DFT results

We ran r2SCAN+rVV10 with HSE06 band edges on a CaCN2(11-20)/MoSe2(0001) stack, coincidence cell 2 and found that its E_v(CaCN2) - E_v(MoSe2) is 0.0527 eV and its E_c(CaCN2) - E_c(MoSe2) is 3.51 eV.
When the NbSe2/single-layer PbI2 junction is calculated with r2SCAN+rVV10, the work of separation without relaxation is 0.205 J m-2, the interlayer distance is 3.54 angstrom, the contact work function is 5.80 eV and the vacuum-level shift ΔE_vac upon sheet adsorption is -0.163 eV.
We ran r2SCAN+rVV10 on the PrB6(111)/Bi2Te3(0001) interface and found that its shortest interfacial contact distance is 2.93 angstrom and its interface dipole potential is -0.177 eV.
We ran r2SCAN+rVV10 on P6322 CaTa4O11(10-12) on Cmcm BaZnOS(010) and found that its interfacial work of separation is 1.05 J m-2, its shortest interfacial contact distance is 2.39 angstrom and its interface dipole potential is 0.153 eV.
We ran r2SCAN+rVV10 with HSE06 band edges on Pca21 PtGeSe(010) on C2/m Ga2O3(100), fit 2 and found that its E_v(PtGeSe) - E_v(Ga2O3) is 1.85 eV and its E_c(PtGeSe) - E_c(Ga2O3) is -1.42 eV.
We ran HSE06 + SOC on the In0.3125Ga0.6875As0.875Sb0.125–Ga0.6875In0.3125As heterointerface, pseudomorphic on Ga0.6875In0.3125As(001) and found that its E_c(Ga0.6875In0.3125As) - E_c(In0.3125Ga0.6875As0.875Sb0.125) is -0.0480 eV, its E_v(In0.3125Ga0.6875As0.875Sb0.125) - E_v(Ga0.6875In0.3125As) is 0.208 eV, its calculated band gap E_g of In0.3125Ga0.6875As0.875Sb0.125 is 0.633 eV and its calculated band gap E_g of Ga0.6875In0.3125As is 0.793 eV.
We ran DFT-r2SCAN on In on amorphous ZrO2 (remark: a learned potential made the glass; this method failed a lab check: effective work function on HfO₂) and found that its effective work function (EWF) is 4.00 eV.
We ran r2SCAN+rVV10 on the FeNi3(100)/MgSc2S4(100) interface (remark: this method failed a lab check: work of separation) and found that its interfacial work of separation is 1.90 J m-2.
When amorphous Al0.5Ta0.5O1.22N0.52 on 4H-SiC is calculated with DFT-r2SCAN (remark: a learned potential made the glass), the dielectric layer mass density is 5.92 g/cm^3 and the optical permittivity of the dielectric is 4.11.
When the scandium chromium carbide ScCrC2 in P6_3/mmc is calculated with r2SCAN+rVV10, the calculated band gap is 0.00 eV.
We ran r2SCAN+rVV10 on the RbNdSe2(10-11)/CuInSe2(110) interface and found that its interfacial work of separation is 0.446 J m-2, its shortest interfacial contact distance is 2.48 angstrom and its interface dipole potential is -1.45 eV.
When AlOF in Pnma is calculated with DFT-r2SCAN, the formation energy is -3.48 eV/atom.